formula, space group, case, functional, result
Ca₂LaPd₂, R3̄, -, DFT-r2SCAN, density 5.30 g/cm³; energy above competing phases 22 meV/atom; cohesive energy 3.90 eV/atom; states at Fermi level 0.66 per eV per atom
Ba2NHI2, P21/c, -, r²SCAN+rVV10, density 4.75 g/cm³; cohesive energy 3.91 eV/atom
Rb2TeS4, C2/m, -, "r²SCAN, of the electrons alone, at long wavelengths", birefringence 0.856; refractive index 2.378
Cs₁₂Zr₆AsF₃₃, P1, -, DFT-r2SCAN, volume 20.9 Å³/atom
Ba₂AsCl, P6₃/mmc, -, r²SCAN+rVV10, change of the mean refractive index with pressure 34.77 10⁻³ per GPa; largest stress-optic coefficient 22.11 per TPa; largest acousto-optic figure of merit for longitudinal sound 33.45 10⁻¹⁵ s³/kg; largest Brillouin figure n⁷p²/ρv 1373 10⁻⁹ m² s/kg
BaHf₂O₅, Cmmm, -, DFT-r2SCAN, volume 14.1 Å³/atom
Hg₄ZrCl₅, Cmmm, "wavelength: 633, thickness: 10", r²SCAN+rVV10, least plasma energy over polarisations 0.15 eV; width of the clear window above the lowest plasmon 0.00 eV; reflectance at 633 nm 43 %; plasmonic quality −ε1/ε2 at 633 nm 0.00; lightness L* 71; redness a* -5
SD-Li₂PO₂N, -, -, DFT-r2SCAN, volume 9.5 Å³/atom